{"compound": "PtMoNb2", "space_group": "Fm-3m", "method": "RPA@r2SCAN", "formation energy [eV/atom]": -0.23}
{"compound": "W2PtAg", "space_group": "Amm2", "method": "vdW-DF3-opt2", "remark": "doubtful: it includes the strain energy of another functional's geometry", "formation energy [eV/atom]": 0.33}
{"compound": "Y3C2", "space_group": "P-3m1", "method": "HSE06", "remark": "doubtful: it includes the strain energy of another functional's geometry", "formation energy [eV/atom]": -0.41}
{"compound": "NiCu2SiS3Te", "space_group": "Cm", "method": "PET-OMat-S (machine-learned potential)", "formation energy [eV/atom]": -0.31}